First-principles data

Crystal  Space group  System  Functional  Remark  Static dielectric constant κ  measured
tetragonal H2 Pd1 Rb2  I4/mmm  -  PBEsol  doubtful  10.0  -
monoclinic strontium metavanadate (SrV2O6)  C2/m  -  PBEsol  -  24.5  -
LaAsO4  I41/a  at 1.5 GPa  PBEsol  -  15.2  -
monoclinic Bi2 Cl1 In1 Se3 Te1  Cm  -  PBEsol  doubtful  53.8  -
tetragonal zinc monoselenide (ZnSe)  P4_2/mnm  -  r²SCAN  -  8.9  ZnSe (F-43m): static permittivity = 8.8 (extrapolated to 0 K, capacitance)
monoclinic As1 Be2 P3 Sn2  C2  (001)-plane biaxial strain: -2.4%  r²SCAN  doubtful  12.1  -
monoclinic Ba2 Bi1 Nb1 O6  C2/m  uniaxial strain ∥ [001]: -0.8%  PBEsol  -  136.1  -
LiCaYF6  P3  -  r²SCAN  -  11.5  -
Ba3Sn2O7  Cmmm  +1% biaxial strain in the (001) plane  r²SCAN  -  22.2  -
monoclinic Cs4 Pt2 S2 Se1 Te1  Cm  -  r²SCAN  -  9.4  -
monoclinic Bi3 O2 Sb1 Se4  Cm  -  PBEsol  doubtful  61.5  -
Rb2PdH6  Fm-3m  -  PBEsol  -  5.8  -